DFT results

[r²SCAN on HSE06 geometries] cubic diamond (C), O–Mg defect pair (O_C–Mg_C), charge +1, spin 3/2, about Cs symmetry, nucleus: C with 4 C at 1.52 to 1.55 Å, 5.38 Å from the atom with the most spin, mean of 2 alike (remark: the ground state is unsure; in a test radical the isotropic part was over 25% off the all-electron value): A_iso(¹³C) = 10.3 MHz, b(¹³C) (where A∥ = a + 2b) = 1.85 MHz
[r²SCAN on HSE06 geometries] 4H-SiC in P63mc, #186, N–Ti defect pair (N_i–Ti_Si), 4H polytype, charge +2, spin 1/2, on the quasi-cubic site of Si, about Cs symmetry, nucleus: C with 4 Si at 1.83 to 1.89 Å, 2.69 Å from the atom with the most spin, mean of 2 alike (remark: in a test radical the isotropic part was over 25% off the all-electron value): A_iso(¹³C) = 11.7 MHz, b(¹³C) (where A∥ = a + 2b) = 2.46 MHz
[r²SCAN on HSE06 geometries] β-Si3N4, Ti–C defect pair (Ti_Si–C_Si), charge -3, spin 1/2, about C1 symmetry, nucleus: C with 3 N at 1.43 to 1.51 Å and 1 Si at 1.88 Å, part of the defect, 3.12 Å from the atom with the most spin (remark: in a test radical the isotropic part was over 25% off the all-electron value): A_iso(¹³C) = 3.61 MHz, b(¹³C) (where A∥ = a + 2b) = 0.57 MHz
[HSE06] monoclinic HfO2 in P21/c, C on O's site next to Nb on Hf's site, charge 0, spin 1/2, on the O site with 4 Hf at a mean 2.20 Å, about C1 symmetry, nucleus: C with 1 Nb at 2.00 Å and 3 Hf at 2.26 to 2.37 Å, part of the defect and with the most spin (remark: this charge is never the stable one): A_iso(¹³C) = 31.8 MHz, b(¹³C) (where A∥ = a + 2b) = 56.9 MHz, Voronoi atomic spin population ρ = 0.696 electrons, s contribution to the site's PAW-sphere spin magnetisation = 0.016 electrons, spin-up minus spin-down p occupation in the atom's PAW sphere = 0.340 electrons